DFT results

| compound | space group | system | method | result |
|---|---|---|---|---|
| FeH6MgRb2 | P-3m1 | neutral H vacancy, 60-atom cell | hybrid DFT (HSE06) | calculated widest DOS gap near the Fermi level E_F 1.883 eV; calculated energy separation between the highest filled and lowest empty states 1.883 eV; net spin magnetisation per cell 1 Bohr magnetons; largest atomic spin magnetic moment 1.397 Bohr magnetons |
| Cl6CrNa3 | P-31c | Se-for-Cl substitution, 1 in 24 | DFT-PBEsol | calculated widest DOS gap near the Fermi level E_F 1.029 eV; calculated energy separation between the highest filled and lowest empty states 0.129 eV |